According to r2SCAN+rVV10, the (111) surface of CuAl3 (space group Pm-3m) (6.7 Å film) has a calculated Eg of 0.00 eV.